First-principles data

[DFT-PBEsol] ordered MoAs1.75P0.25 (space group P3m1): transverse acoustic velocity v_T in polycrystalline form = 2.841 km/s, Debye temperature from elastic constants = 359.2 K